Simulation summary

crystal & symmetry & case & theory & remark & mean electron effective mass [electron masses] \\
\hline
trigonal ScGaN$_2$ & P3m1, #156 & - & DFT-r2SCAN & - & 0.27 \\
monoclinic W$_4$S$_7$Te & Cm, #8 & +1.6% uniaxial strain along [100] & vdW-DF2 & - & 0.66 \\
monoclinic Sc$_2$In$_3$B$_3$N$_8$ & Pm, #6 & - & DFT (LDA) & - & 0.27 \\
SnO & Pmn21 & -1% biaxial strain in the (010) plane & LAK & - & 0.34 \\
trigonal Mo$_4$Se$_5$Te$_3$ & P3m1, #156 & - & PBE+D3(BJ) & doubtful & 0.75 \\
Ba2HfZrO6 & P4/mmm & -2.4% biaxial strain in the (110) plane, other dimensions held & DFT-PBEsol & - & 0.46 \\
Pb2ZrTiO6 & Pmm2 & - & DFT-PBEsol & doubtful & 1.00 \\
trigonal MgSc$_2$HfO$_6$ & P$\bar{3}$m1, #164 & - & DFT-r2SCAN & - & 0.97 \\
orthorhombic BaSrTi$_2$O$_6$ & Amm2, #38 & - & DFT-PBEsol & - & 0.62 \\
monoclinic Sc$_4$AlInN$_6$ & Pm, #6 & - & DFT-r2SCAN & doubtful & 0.42 \\
LiMnAsO4 & Pnma & - & DFT-PBE & not the ground state & 0.42 \\
SiGe5N8 & Pm & - & DFT (LDA) & - & 0.32 \\